Computed values

When Sc on Zn's site in zinc-blende ZnSe (F-43m) is calculated with DD-RSH-CAM, the nearest-neighbour distance d_NN of Sc (neighbour: Se), charge +1 is 2.54 angstrom, the off-centre displacement of the Sc atom at charge +1 is 0.07 angstrom, the nearest-neighbour distance d_NN of Sc (neighbour: Se), charge 0 is 2.59 angstrom and the off-centre displacement of the Sc atom at charge 0 is 0.01 angstrom. When substitutional scandium on the zinc site in Mg1 Se4 Zn3 (P-43m, no. 215) (an ordered alloy) is calculated with DD-RSH-CAM, the nearest-neighbour distance d_NN of Sc (neighbour: Se), charge +1 is 2.56 angstrom and the off-centre displacement of the Sc atom at charge +1 is 0.01 angstrom.